Computed values

With r²SCAN+SOC, we obtain for Zr2AuZn [P4/mmm] an average DOS within approximately ±0.4 eV of the Fermi level of 0.903 states/eV per atom. With LDA, we obtain for a substitutional chlorine impurity at the bromine site (ClBr) in Tl5Te2Br [I4/mcm] (1/4 substitution) (remark: doubtful: it includes the strain energy of another functional's geometry) a substitution energy of 0.0 eV. With r²SCAN, we obtain for Y4RuPt3 [P4/mmm] an average DOS within approximately ±0.4 eV of the Fermi level of 0.416 states/eV per atom. Calculations on a neutral hydrogen interstitial defect (H_{i}) in CsAgZrF6 [P312] (supercell of 27 atoms) with LDA yield a total spin magnetic moment of the cell of 1 μB and a largest local magnetic moment (spin contribution) of 0.241 μB. Calculations on F substituting for O in Na2LaO6I [R-3] (1 in 18) with HSE (remark: doubtful: a label or description may not fit the structure that was computed) yield a mean nearest-neighbor distance dNN of the dopant site of 2.224 Å. With MACE-MPA-0 (machine-learned potential), we obtain for a substitutional chlorine impurity at the nitrogen site (ClN) in Hf3ZrCN3 [Pm-3m] (1/12 substitution) a substitution energy of 4.3 eV. With GAM, we obtain for a (100)-oriented Sc2Mn2Ga2C surface [C2/m] (13.0 Å thick film) a net spin moment of 0.9 μB/atom. Calculations on a neutral tantalum antisite on the zinc site (TaZn) (next to 12 Zn) in TaZn7 [Fm-3m] (supercell of 32 atoms) with HSE03 yield an average DOS within approximately ±0.4 eV of the Fermi level of 0.232 states/eV per atom. With GGA-PBEsol, we obtain for the (110) surface of TlInF3 [C2/m] (4.2 Å film) a VBM depth below vacuum of 6.4 eV. With HSE, we obtain for KTlCdSnTe4 [I222] a calculated min. direct gap of 1.925 eV. Calculations on CrMo2WPt4Pd4 [Pmm2] with MACE-MPA-0 (machine-learned potential) yield a polycrystalline transverse sound velocity of 2.644 km/s and a Debye temperature (elastic) of 354.7 K. Calculations on TiV3S8 [Immm] with MS-PBEl (remark: doubtful: it includes the strain energy of another functional's geometry) yield an enthalpy of mixing ΔH_mix from the P42/mnm end members TiS2 and VS2 of 12.02 meV atom⁻¹. Calculations on the (11-20) surface of Na3LaCl6 [R-3] (14.0 Å film) with PBEsol+D3(BJ) (remark: doubtful: it includes the strain energy of another functional's geometry) yield an E_surf of 0.5 J/m^2. Calculations on a neutral lithium interstitial defect (Li_{i}) in MgCu2O4 [Imma] (supercell of 28 atoms) with HSE yield an average DOS within approximately ±0.4 eV of the Fermi level of 0.047 states/eV per atom, a spin polarization around the Fermi energy of -35.67 %, a total spin magnetic moment of the cell of 5 μB and a largest local magnetic moment (spin contribution) of 1.046 μB. Calculations on In7P4As3 [P1] with HSE yield a calculated largest energy gap near the Fermi level of 0.910 eV and a calculated E_gap (HOMO-LUMO) of 0.910 eV. With GGA-PBEsol, we obtain for a substitutional selenium impurity at the scandium site (SeSc) in B1 scandium nitride (1/27 substitution) a substitution energy of 7.1 eV. Calculations on a (101)-oriented Fe2PtAl3 surface [P4/mmm] (11.0 Å thick film) with SOGGA (remark: doubtful: it includes the strain energy of another functional's geometry) yield an E_surf of 2.5 J/m^2. Calculations on a substitutional phosphorus impurity at the selenium site (PSe) (next to 3 Cr and 1 In) in InCr4CoSe8 [I-4m2] (1/16 substitution) with r²SCAN yield an average DOS within approximately ±0.4 eV of the Fermi level of 0.222 states/eV per atom, a spin polarization around the Fermi energy of 88.73 %, a total spin magnetic moment of the cell of 18.9 μB and a largest local magnetic moment (spin contribution) of 3.118 μB. Calculations on Ru substituting for Fe in FeCoNi4 [P3m1] (11.1% Ru) with r²SCAN+rVV10 yield an average DOS within approximately ±0.4 eV of the Fermi level of 1.039 states/eV per atom, a spin polarization around the Fermi energy of -69.94 %, a total spin magnetic moment of the cell of 65.88 μB and a largest local magnetic moment (spin contribution) of 2.884 μB. With LDA, we obtain for a neutral Sb vacancy (next to 3 Al and 1 Ga) in Ga2AlSb3 [P63mc] (36-atom cell) (remark: doubtful) a total spin magnetic moment of the cell of 0.350 μB and a largest local magnetic moment (spin contribution) of 0.068 μB. With TM, we obtain for a neutral titanium antisite on the hafnium site (TiHf) in Hf2TiPt9 [P4/mmm] (24-site supercell, all Δμ = 0 relative to the elemental phases) (remark: doubtful: it includes the strain energy of another functional's geometry) a formation energy of 1.1 eV. Calculations on a sheet of MoTe2 [P63mc] (2 layers) with rVV10 yield a VBM depth below vacuum of 5.0 eV. Experimentally, MoTe2 (P63/mmc) has an ionisation energy of 4.9 eV ((0001) face, photoemission). With r²SCAN, we obtain for a (100)-oriented CaCoNiGe2 surface [I-4m2] (4.0 Å thick film) a net spin moment of 0.4 μB/atom. With PET-OMat-S (machine-learned potential), we obtain for a substitutional titanium impurity at the aluminum site (TiAl) (site 2 of 2) in In3AlAs4 [Cm] (1/6 substitution) a substitution energy of 0.5 eV.